First-principles data

r²SCAN+rVV10 with HSE06 band edges gives the WSi2(110)–1L-WSSe (Se side down) interface (remark: this method failed a lab check: a barrier's change between two contacts, against spectra) an electron barrier of 0.759 eV and a hole barrier of 1.17 eV.
r²SCAN+rVV10 predicts that MgCl2(0001) grown on SrO(100) has a work of separation of 0.234 J/m², a shortest distance across of 3.31 Å and an interface dipole of -0.232 eV.
r²SCAN+rVV10 gives Fm-3m NdSe(100) on Pm-3m BaZrO3(100) (remark: this method failed a lab check: work of separation) a work of separation of 1.37 J/m².
r²SCAN+rVV10 gives Cu2HgSiTe4(001) grown on tetragonal BaTiO3(100) a work of separation of 0.595 J/m², a shortest distance across of 1.93 Å and an interface dipole of 0.365 eV.
r²SCAN+rVV10 with HSE06 band edges gives La3TaO7(100) on a WO3(001) substrate a valence offset (film less substrate) of 1.26 eV and a conduction offset (film less substrate) of 4.52 eV.
r²SCAN+rVV10 gives K2Se(110) grown on GaAs(100), lattice match 2 a work of separation of 0.582 J/m², a shortest distance across of 2.38 Å and an interface dipole of -1.45 eV.
r²SCAN+rVV10 with HSE06 band edges predicts that Pnma CaTiO3(010) on P-3m1 BaMg2As2(0001) has a valence offset (film less substrate) of -3.20 eV and a conduction offset (film less substrate) of -0.851 eV.
r²SCAN+U gives Ni2GaO2(BO3) ludwigite a shear modulus of 87 GPa and a Young's modulus of 227 GPa.